Computed values

With r2SCAN, we obtain for Co3Ga2Al2 (R-3m) a formation energy of -0.33 eV/atom.
With r2SCAN, we obtain for Hf2WRu3Si3 (Amm2) a formation energy of -0.75 eV/atom.